Computed values

1. tetragonal Sn₂AuPtLa (P4/nmm): DFT (r2SCAN) formation enthalpy -0.9 eV/atom
2. monoclinic CuLi₄TeO₆ (C2): r²SCAN+U formation enthalpy -1.8 eV/atom
3. Ba2CuAs2 (C2/m): r²SCAN+rVV10 formation enthalpy -1.0 eV/atom
4. BaPd2InSb (P4/nmm): r²SCAN+rVV10 formation enthalpy -0.7 eV/atom
5. Pd5Te6 (C2/m): DFT (r2SCAN) formation enthalpy -0.3 eV/atom
6. RbTl2Br3 (Immm): r²SCAN+rVV10 formation enthalpy -1.3 eV/atom
7. CsK2Tl3I6 (C2/m): r²SCAN+rVV10 formation enthalpy -1.2 eV/atom
8. triclinic NpFeCa₂O₆ (P1̄): r²SCAN+U formation enthalpy -3.0 eV/atom
9. Ba6RhO2 (P-1): r²SCAN+rVV10 formation enthalpy -1.3 eV/atom
10. Fr2NaNiF6 (I4/mmm): r²SCAN+U formation enthalpy -2.6 eV/atom
11. tetragonal InIr₄Ca₂Ge₃ (P4̄m2): DFT (r2SCAN) formation enthalpy -0.6 eV/atom
12. cubic SnAuV₆ (Pm3̄): DFT (r2SCAN) formation enthalpy -0.1 eV/atom
13. tetragonal Co₄Y₃B₄N₃ (I4/mmm): DFT (r2SCAN) formation enthalpy -1.0 eV/atom
14. V5Mn3 (P4/mmm): DFT (r2SCAN) formation enthalpy -0.2 eV/atom
15. Ag2AlGeS4 (I-4): DFT (r2SCAN) formation enthalpy -0.5 eV/atom
16. C4H4Cl4O3 (P21/c): r²SCAN+rVV10 formation enthalpy -0.4 eV/atom
17. tetragonal Al₂ZrGe (I4/mmm): DFT (r2SCAN) formation enthalpy -0.5 eV/atom
18. tetragonal Ga₂CuRuLa (P4/nmm): DFT (r2SCAN) formation enthalpy -0.5 eV/atom
19. orthorhombic In₂AgMg₂ (Amm2): DFT (r2SCAN) formation enthalpy -0.1 eV/atom
20. monoclinic SnGa₂Pd (P2₁/m): DFT (r2SCAN) formation enthalpy -0.2 eV/atom
21. Ti4CoIn3 (P4/mmm): DFT (r2SCAN) formation enthalpy -0.3 eV/atom
22. La2B4O9 (P-1): DFT (r2SCAN) formation enthalpy -3.1 eV/atom
23. monoclinic MnMg₂Te₃ (Cc): r²SCAN+rVV10 formation enthalpy -0.9 eV/atom
24. Na2Hf(BO3)2 (R-3): DFT (r2SCAN) formation enthalpy -2.8 eV/atom